Computed values

formula & symmetry & system & method & remark & ω$_{max}$(Γ) [1/cm] \\
\hline
monoclinic nickel trialuminide & C2/m & +1% uniaxial strain along [100] & PET-OMAD-S (machine-learned potential) & without LO-TO splitting & 393 \\